Task: estimate the DFT-r2SCAN result for half-Heusler SnAuMg.
Answer: reflectance difference between polarizations at 633 nm 0 points, average interband ε$_{2}$ from 800 to 2500 nm 13.4, ⟨σ$_{abs}$⟩/V over the 700–1350 nm band for a small sphere in H₂O 4.5 μm² per μm³ and ⟨σ$_{abs}$⟩/V over the 400–700 nm band for a small sphere in H₂O 21.4 μm² per μm³